Compound	Symmetry	Functional	Interband ε2 (0.5 eV)	Interband ε2 (0.75 eV)	Interband ε2 (1 eV)	Interband ε2 (1.25 eV)	Interband ε2 (1.5 eV)	Interband ε2 (2 eV)
ScRh2Ge	P4/mmm	r2SCAN meta-GGA	50	36	27	14	14	19